Computed values

Crystal	Space group	Case	experimental value	Functional	Result
h-BN-type magnesia	-	wurtzite starting geometry	MgO (Fm-3m): refractive index = 1.7366 (at 589 nm, isotropic); MgO (NaCl type, Fm-3m): electronic permittivity = 2.95 (infrared reflectivity oscillator fit)	LDA	lowest optical-branch frequency at the BZ center (negative for an imaginary mode) 297.1 cm⁻¹; mean clamped-ion dielectric constant 2.946; isotropically averaged refractive index n(λ → ∞) 1.716; ne − no 0.000
TaIrCo2	No. 123	-	-	PBEsol	lowest optical-branch frequency at the BZ center (negative for an imaginary mode) 127.7 cm⁻¹
cubic antiperovskite K3OCl	-	-	-	PBEsol+D3(BJ)	lowest optical-branch frequency at the BZ center (negative for an imaginary mode) 18.67 cm⁻¹; ne − no 0.000
In2NP	P3m1	-	-	PBEsol	lowest optical-branch frequency at the BZ center (negative for an imaginary mode) 57.64 cm⁻¹